| crystal | symmetry | theory | remark | net magnetic moment [μB/atom] |
|---|---|---|---|---|
| CsGeVS5 | P-1 | r²SCAN | - | 0.0 |
| SnS2 | P21/c | rev-vdW-DF2 | - | 0.0 |
| HfZrO4 | P21 | r2SCAN+rVV10 | - | 0.0 |
| Lu(ClO4)3·3H2O | P-1 | r2SCAN+rVV10 | - | 0.0 |
| Lu3ScS6 | R3 | r²SCAN | - | 0.0 |
| TiVSe4 | P2/m | r2SCAN+rVV10 | - | 0.2 |
| CaInIO6 | P-31c | r²SCAN | - | 0.0 |
| Ag2BeSnSe4 | I-4 | r²SCAN | - | 0.0 |
| Ag16Mg8Ge7SiO32 | I-4 | r²SCAN | - | 0.0 |
| Na4CuO3 | Cc | HSE | the magnetic order is undecided | 0.1 |
| CaMoO3 | Pnma | r²SCAN | - | 0.0 |
| Rb2AsS3 | C2/m | r²SCAN | - | 0.0 |
| Y2Pd2Ge3 | Cmcm | r²SCAN | - | 0.0 |
| O3-NaScO2 | R-3m | r²SCAN | - | 0.0 |
| SrMg8Hg3S12 | P1 | r2SCANh | - | 0.0 |
| Ni21Sn2B6 | Fm-3m | r²SCAN | - | 0.0 |